Within r2SCAN meta-GGA, Rh interstitial in a-La2O3 (Fermi level at the middle of the band gap) (remark: not checked against measurements; a learned potential made the glass) is found to have a most stable charge state of 1 e. Within HSE06 on r2SCAN geometries, substitutional O on the Si site at the interstitial-type Frank partial dislocation in silicon (space group Fd-3m, no. 227) (Burgers vector 1/3⟨111⟩, line along ⟨110⟩, fault plane (111), core structure: 5/7 ring, with every atom fourfold, one defect per 15.4 Å of line) (remark: not checked against measurements) is found to have a most stable charge state (at the core, Fermi level at mid-gap) of 0.00 e, a most stable charge state (in the bulk, Fermi level at mid-gap) of 0.00 e and a transition level above the bulk valence band (0/-1, in the bulk) of 0.81 eV. an extra Ti atom in amorphous Al2O3 (Fermi level at mid-gap) was studied in r2SCAN meta-GGA (remark: not checked against measurements; a learned potential made the glass), where its most stable charge state equals 3 e. Substitutional N on the Si site at the Si-core 30° Shockley partial in silicon carbide (space group F-43m, no. 216) (Burgers vector 1/6⟨112⟩, line along ⟨110⟩, glide plane (111), core structure: glide set, with its core atoms paired along the line, one defect per 12.3 Å of line) was studied in HSE06 on r2SCAN geometries (remark: not checked against measurements), where its most stable charge state (at the core, Fermi level at mid-gap) equals 1 e, its most stable charge state (in the bulk, Fermi level at mid-gap) equals 1 e, its transition level above the bulk valence band (+1/0, at the core) equals 1.47 eV, its transition level above the bulk valence band (0/-1, at the core) equals 1.95 eV, its transition level above the bulk valence band (+1/0, in the bulk) equals 1.86 eV and its transition level above the bulk valence band (0/-1, in the bulk) equals 2.19 eV. Substitutional Mg on the Ga site at the Ga-core 30° Shockley partial in gallium(III) phosphide (space group F-43m, no. 216) (Burgers vector 1/6⟨112⟩, line along ⟨110⟩, glide plane (111), core structure: glide set, with its core atoms paired along the line, one defect per 15.4 Å of line) was studied in HSE06 on r2SCAN geometries (remark: not checked against measurements), where its most stable charge state (at the core, Fermi level at mid-gap) equals -1 e and its most stable charge state (in the bulk, Fermi level at mid-gap) equals -1 e. N interstitial at a threading edge dislocation in gallium(III) nitride (space group P63mc, no. 186) (Burgers vector 1/3⟨11-20⟩, line along [0001], glide plane (1-100), core structure: 5/7 ring, one defect per 10.4 Å of line) was studied in HSE06 on r2SCAN geometries (remark: not checked against measurements), where its most stable charge state (at the core, Fermi level 51% of the way up the gap) equals 1 e and its transition level above the bulk valence band (+1/0, at the core) equals 1.93 eV. an isolated Sn atom dissolved interstitially in an amorphous Si-rich SiN:H dielectric (H atomic fraction 13%) (Fermi level at the middle of the band gap) was studied in PBEsol on r2SCAN geometries (remark: not checked against measurements; the glass is a bond-switching model; no lower charge was tried), where its most stable charge state equals 0.00 e. N_As at the Ga core of the perfect 60° dislocation in gallium(III) arsenide (space group F-43m, no. 216) (Burgers vector 1/2⟨110⟩, line along ⟨110⟩, glide plane (111), core structure: glide set, with a 5/7 ring and a single period, one defect per 16.0 Å of line) was studied in HSE06 on r2SCAN geometries (remark: not checked against measurements), where its most stable charge state (at the core, Fermi level at mid-gap) equals 0.00 e, its most stable charge state (in the bulk, Fermi level at mid-gap) equals 0.00 e, its transition level above the bulk valence band (0/-1, at the core) equals 0.98 eV and its transition level above the bulk valence band (-1/-2, at the core) equals 1.01 eV. a-SiOₓ, x = 1.75, with a single Mg interstitial (Fermi level at the middle of the band gap) was studied in HSE06 on r2SCAN geometries (remark: not checked against measurements; the glass is a bond-switching model; no lower charge was tried), where its most stable charge state equals 0.00 e. an extra Hf atom in amorphous Si3N4 (Fermi level at mid-gap) was studied in DD-PBE0 on r2SCAN geometries (remark: not checked against measurements; a learned potential made the glass; no lower charge was tried; the guest binds to a flaw of the glass in some cells), where its most stable charge state equals 0.00 e. Within DD-PBE0 on r2SCAN geometries, an extra tungsten atom in porous organosilicate glass (SiCOH) with a 2:3 methyl-to-Si ratio (Fermi level at the middle of the band gap) (remark: not checked against measurements; the glass is a bond-switching model; a higher charge may be more stable; no lower charge was tried; this method may prefer other sites) is found to have a most stable charge state of 1 e. Within r2SCAN+rVV10 on r2SCAN geometries, an extra iridium atom in porous organosilicate glass (SiCOH) with a 2:3 methyl-to-Si ratio (Fermi level at the middle of the band gap) (remark: not checked against measurements; the glass is a bond-switching model) is found to have a most stable charge state of 0.00 e.